Computed values

* TaPt (110) (Pmma), d$_{slab}$ = 9.5 Å: DFT (PBEsol) specific surface energy 2.7 J/m²
* NiAu3 (I4/mmm), Pd substituting for Au (site 3 of 3), 8.33% Pd: r2SCAN meta-GGA (remark: doubtful: the cells may be in different spin or electronic states, so their differences needn't come from the stated change) length of lattice vector a 3.979 angstrom, c-axis length 15.87 angstrom, average nearest-neighbor distance at the 12-coordinate dopant site 2.798 angstrom, lattice volume change on a per-atom basis -0.556 %
* FeCo$_{2}$Ga (Fm-3m), Pt$_{\mathrm{Ga}}$, 1 out of 8: r2SCAN meta-GGA substitution energy E$_{sub}$ 0.8 eV
* Ti$_{3}$MoFe$_{2}$ (P4/mmm): PBEsol+DMFT largest paramagnetic-state d-shell local moment at long times 0.167 Bohr magnetons, max. instantaneous d moment 1.771 Bohr magnetons, m*/m$_{band}$ 1.216
* Ba2UMnO6 (Fm-3m): AM05+U maximum local spin moment 4.506 Bohr magnetons
* MnFe$_{3}$ (P4/mmm): v2-sregTM density of states N(E) averaged over approximately E$_{F}$ ± 0.4 eV 0.824 states/eV per atom, DOS spin polarization near E$_{F}$ 34.14 %, maximum local spin moment 2.339 Bohr magnetons
* wurtzite InAs (P63mc), Bi substituting for In, 1 in 18: DFT (PBEsol) (remark: doubtful) M$_{tot}$ per cell 0.246 Bohr magnetons, maximum local spin moment 0.029 Bohr magnetons
* TiIrGe (11-20) (P-6m2), d$_{slab}$ = 6.4 Å: v2-sregTM density of states N(E) averaged over approximately E$_{F}$ ± 0.2 eV 0.839 states/eV per atom
* VMo (P4/nmm), (001) surface, 12.2 Å film: r2SCAN meta-GGA average nearest-neighbor distance ⟨d$_{NN}$⟩ 2.596 angstrom, separation of the film's two opposite outermost atomic planes 10.33 angstrom, minimum atomic pair distance r$_{min}$ 2.543 angstrom
* TaRuCoZn (F-43m), neutral Ru vacancy, 32-atom cell: HSE06 hybrid DFT density of states N(E) averaged over approximately E$_{F}$ ± 0.4 eV 0.226 states/eV per atom
* SrLaTi$_{2}$O$_{6}$ (Pmn2$_{1}$), neutral La$_{\mathrm{Sr}}$, 40-atom host supercell, chemical potentials taken from the elemental phases: OFR2 (remark: doubtful: it includes the strain energy of another functional's geometry) formation enthalpy -0.3 eV
* Nb4B7C (P-6m2): PET-OMAD-S (machine-learned potential) volume 10 A^3/atom